When WSTe (Pm, monoclinic) (-1% uniaxial strain along [010]) is calculated with r2SCAN+D3(BJ), the longest distance from W to its first shell of neighbours is 2.908 Å and the mean transverse strain is 0.308 %.
When LaYNb2O8 (C2, monoclinic) (+4.5% biaxial strain in the (010) plane, other dimensions held) is calculated with PBEsol, the mean distance to the nearest neighbour is 1.984 Å, the shortest distance from O to its first shell of neighbours is 1.862 Å and the longest distance from O to its first shell of neighbours is 1.928 Å.
When Ag2TiMoO6 (P4/mmm, tetragonal) is calculated with PBEsol+U (remark: doubtful), the density of states within about 0.2 eV of the Fermi level is 0.143 states/eV per atom.
When BaCdMn2O6 (P-6m2, hexagonal) is calculated with r2SCAN (remark: doubtful: it includes the strain energy of another functional's geometry), the formation energy is -1.99 eV/atom.
When ordered SrHf0.5Zr0.5O3 (P4/mmm, tetragonal) is calculated with r2SCAN+rVV10, the calculated band gap is 4.03 eV.
We ran PBEsol on gallium vanadate (Cmmm, orthorhombic) and found that its lowest optical phonon at the zone centre (negative if imaginary) is -370.7 cm⁻¹.
When Co2Pt3PdNi2 (Pmm2, orthorhombic) (-2% biaxial strain in the (100) plane) is calculated with EAM (force field), the volume is 12.6 Å³/atom.
When lithium thioantimonate (I-43m, cubic) is calculated with LDA, the calculated smallest direct gap is 1.694 eV.
When Na6AsPO8 (P23) (at 7.5 GPa) is calculated with PBEsol, the volume is 12.1 Å³/atom.
When VTaSi2 (Pmmm, orthorhombic) (at 10 GPa) is calculated with PBE, the calculated band gap is 0.00 eV.
When Mo2CoNi (Pmmm, orthorhombic) is calculated with LDA, the density of states within about 0.2 eV of the Fermi level is 0.847 states/eV per atom and the mean Fermi velocity is 3.484 10⁵ m/s.
When Ti2CN (Imm2, orthorhombic) is calculated with r2SCAN, the density of states within about 0.2 eV of the Fermi level is 0.567 states/eV per atom and the mean Fermi velocity is 2.863 10⁵ m/s.